Li3Ge [Fm-3m, No. 225] by GGA-PBE -> ρ_calc 2.58 g/cm³, energy relative to the most stable decomposition products 20 meV per atom, cohesive energy 2.47 eV atom⁻¹, density of states at the Fermi energy 0.33 per eV per atom
europium(II) phosphate [R-3m, No. 166] by GGA-PBE -> ρ_calc 6.26 g/cm³, cohesive energy 5.69 eV atom⁻¹
BaRhO3 [Pm-3m] by GGA-PBEsol -> ρ_calc 7.54 g/cm³, density of states at the Fermi energy 0.91 per eV per atom
AgTlTe [P4/nmm, No. 129] by r2SCAN+rVV10 -> ρ_calc 8.47 g/cm³, cohesive energy 2.90 eV atom⁻¹
Li2Te [Pnma] by r²SCAN -> ρ_calc 3.64 g/cm³, cohesive energy 2.95 eV atom⁻¹; vs measured: Li2Te (Fm-3m): cohesive energy = 2.97 eV per atom (heats of formation); Li2Te (fluorite, Fm-3m): density = 3.39 g/cm³ (X-ray)
VFeCoO4 [Imma, No. 74] by r²SCAN -> ρ_calc 5.21 g/cm³, energy relative to the most stable decomposition products 20 meV per atom, cohesive energy 5.53 eV atom⁻¹, density of states at the Fermi energy 0.20 per eV per atom
InYBa2Se2S3 [Cmc21, No. 36] by GGA-PBE -> ρ_calc 4.70 g/cm³, energy relative to the most stable decomposition products 11 meV per atom, cohesive energy 4.47 eV atom⁻¹
Cd2CsSe3 [C2/m, No. 12], no spin by r2SCAN+rVV10 -> ρ_calc 4.83 g/cm³, cohesive energy 2.74 eV atom⁻¹